diamond cubic Si (Fd-3m, cubic), substitutional Mo (Mo(Si)), charge -1, spin 1/2, about D2d symmetry, nucleus: Si with 4 Si at 2.35 to 2.36 Å, 5.94 Å from the atom with the most spin, mean of 4 alike by HSE06 hybrid DFT (remark: the isotropic part lacks core polarization) → principal ²⁹Si hyperfine value (smallest in size) -0.93 MHz, principal ²⁹Si hyperfine value (middle in size) -0.98 MHz, principal ²⁹Si hyperfine value (largest in size) -1.85 MHz